Task: estimate the r2SCAN result for Pd$_{3}$Ag$_{4}$ (space group R$\bar{3}$m, No. 166).
Answer: shear modulus 45 GPa and Young's modulus 121 GPa

Q: What does r2SCAN+rVV10 give for ScIn$_{3}$S$_{6}$ (space group R3, No. 146)?
A: The density-of-states mass of the electrons is 0.55 mₑ, the density-of-states mass of the holes is 3.87 mₑ, the electrons' least distance to the next band, among the states near their edge is 0.98 eV, the electron mass in the lightest direction is 0.42 mₑ, the electron mass in the heaviest direction is 0.91 mₑ and the distance from the electrons' edge to the other spin's is 0.00 eV.